crystal; symmetry; case; theory; surface energy per unit area [J/m2]
La3Ni2IrAl3; P-62m, no. 189; (20-21) surface, ISPIN = 1; r2SCAN meta-GGA; 1.17
LaThIr2; Pmmn, no. 59; (001) surface; DFT (PBE); 0.67
AcMg2PdSi; I4/mmm, no. 139; (001) surface; r2SCAN meta-GGA; 0.48
CuCdI3; P-3m1; (10-10) surface; optB86b-vdW; 0.25